Formula; Space group; Method; Remark; Result
CoH3Sc; #63; r2SCAN shifted to the HSE06 gap; -; "calculated onset above band gap 0.47 eV; onset of direct absorption at 10 per μm 1.25 eV; direct absorption at 589 nm 47 per μm; efficiency of an ideal solar cell 0.5 μm thick by direct absorption 10.4 %"
GaIrRhZr; #119; r²SCAN; metallic, and in good metals electrons carry most of the heat; "bulk over shear modulus 2.58; longitudinal sound speed 5.15 km/s; transverse sound speed 2.60 km/s; mean sound speed 2.92 km/s; Debye temperature 347 K; minimum lattice thermal conductivity 0.92 W/(m K)"
SrCaLaSbO6; P-1; r²SCAN; -; "gap slope with pressure 30.2 meV/GPa; calculated gap slope with log volume -3.95 eV; calculated least direct gap slope with log volume -5.28 eV; hydrostatic bulk modulus 131 GPa"
FeNiCu2; R3m; r²SCAN; -; states at the Fermi level 0.56 per eV per atom